First-principles data

[PBEsol] hydroxylated α-Al2O3(0001), with 15.3 bridging OH per nm², band of the bend of OH bonded to two Al (mixed with the rock of CH3 bonded to Si; the lower in wavenumber of 2 such; 3 modes per cell) at the reacting site before the step O-SiMe3* + ZnEt2 → O-ZnEt* + SiMe3Et (earlier: SiMe3(NMe2) binds at O-H and loses NMe2 as HNMe2), 1.4 nm² cell (remark: such values missed their lab check in r2SCAN+rVV10): intensity-weighted average harmonic wavenumber = 799 cm^-1
[PBEsol] SiO2(101) (α-cristobalite, 4.9 single silanols/nm²), band of the rock of CH3 bonded to N (the 3rd highest in wavenumber of 3 such; 2 modes per cell) at the reacting site before the step O-Hf(C5H5)(NMe2)(OH)* + H2O → O-Hf(C5H5)(OH)2* + HNMe2 (earlier: HfCp(NMe2)3 binds at O-H and loses NMe2 as HNMe2, then H2O replaces the grafted group's NMe2 with OH, releasing HNMe2), cell covering 1.6 square nanometres (remark: such values missed their lab check in r2SCAN+rVV10): intensity-weighted average harmonic wavenumber = 1039 cm^-1
[PBEsol] amorphous HfO2 with 6.7 OH/nm², band of the O-H stretch of weakly hydrogen-bonded OH bonded to two Hf (the higher in wavenumber of 2 such; one mode per cell) at the reacting site before the step O-HfCl3* + H2O → O-HfCl2(OH)* + HCl (earlier: HfCl4 binds at O-H and loses Cl as HCl), cell covering 1.2 square nanometres (remark: such values missed their lab check in r2SCAN+rVV10; one small patch, and a learned potential made the glass): harmonic wavenumber = 3612 cm^-1
[rev-vdW-DF2] bare Ru(0001), band of the antisymmetric C-H stretch of CH3 bonded to three Ru (2 modes per cell) at the reacting site after the step InMe3 → InMe2* + Me*, 1.0 nm² cell (remark: such values missed their lab check in r2SCAN+rVV10; the product may have lower forms): intensity-weighted average harmonic wavenumber = 2761 cm^-1